Simulation summary

## La2Mn2CGa2 (C2/m)
PBEsol results
formation energy: -0.3 eV/atom

## MnMgSe2 (P-4m2), under biaxial strain of +2% in the (001) plane, other dimensions fixed
PBEsol results
mean in-plane stress, positive in tension: 2.060 GPa